| compound | symmetry | method | hole mass along the b-axis [mₑ] | m$_h$* (10° from c*) [mₑ] | m$_h$* (10° from a) [mₑ] |
|---|---|---|---|---|---|
| monoclinic Ba$_2$Cd$_2$Sb$_3$ | C2/m, monoclinic | r2SCAN+rVV10 | 0.15 | 0.49 | 2.9 |